Compound  Space group  System  Method  Remark  Electron affinity [eV]  measured
CsF₂  I4/mmm  (001) facet, film 14.2 angstroms in thickness  DFT-PBEsol  -  6.47  -
ThCs₂Cl₆  Fm3̄m  (111) facet, film 18.5 angstroms in thickness  TASK  -  1.65  -
Rb₂TeO₂F₄  I4/m  (101) facet, film 20.4 angstroms in thickness  DFT-PBEsol  -  3.16  -
barium titanate  P2₁/m  (001) facet, film 6.3 angstroms in thickness  DFT-PBEsol  -  1.47  BaTiO3 (phase not stated): electron affinity 3.82 eV (conduction band minimum relative to vacuum)
scandium niobate  C2/c  (010) facet, film 5.2 angstroms in thickness  GAM  doubtful: the cells may differ in a second way, such as a distortion that only some of them made, so their differences needn't come from the stated change  2.88  -
CdMg₄Te₅  R3m  (112̄0) facet, film 9.1 angstroms in thickness  HLE16  -  3.99  -
TaScS₄  P2/m  2D slab, thickness 1 layer  HSE06+D3  -  5.82  -
BiScSb₂Se₆  Cm  2D slab, 2-layer slab  SG4  doubtful  4.38  -
Al₂GaAs₃  Cmc2₁  (110) facet, film 12.0 angstroms in thickness  DFT-HSE06  -  3.61  -
Cd₅Se₃Te₂  I4̄m2  (100) facet, film 6.6 angstroms in thickness  DFT-PBEsol  -  4.09  -
Mg₂SeI₂  P3̄m1  2D slab, 3-layer slab  PBEsol+D3(BJ)  -  3.71  -
InSrClBr₂  P2₁/m  (010) facet, film 7.1 angstroms in thickness  r2SCAN+SOC  -  1.90  -
PtSSe  P3̄m1  2D slab, 2-layer slab  rev-vdW-DF2  doubtful  5.49  -
ZnTlCl₃  C2/m  (001) facet, film 19.4 angstroms in thickness  DFT-r2SCAN  -  2.83  -
KTlCl4  I41/a  (001) surface, 11.3 Å film  DFT-r2SCAN  -  5.06  -
Bi₂Sb₂S₃Te₃  -  2D slab  r2SCAN+rVV10  -  4.87  -
LiRbO  Pnma  (010) facet, film 8.7 angstroms in thickness  DFT (LDA)  -  1.57  -
Si2GeSn  Fmm2  (010) surface, 19.4 Å film, hydrogen-capped  DFT-PBEsol  -  4.02  -
PtSn₄S₅Se₅  Cm  2D slab, 2-layer slab  optPBE-vdW  doubtful  5.27  -
zinc germanium nitride  I4̄2d  (110) facet, film 9.6 angstroms in thickness  SOGGA  -  4.32  -
Mo₃W₂Se₁₀  Cm  2D slab, 2-layer slab  r2SCAN-L  -  3.82  -
HgC4N2H4Br2  C2/m  (100) surface, 6.0 Å film  DFT (LDA)  -  4.23  -
Hf2SnSe5Te  Cm  sheet, 2 layers  HSE06+D3  doubtful  5.49  -
bismuth selenobromide  P3m1  2D slab, 4-layer slab  TPSS  doubtful  4.53  -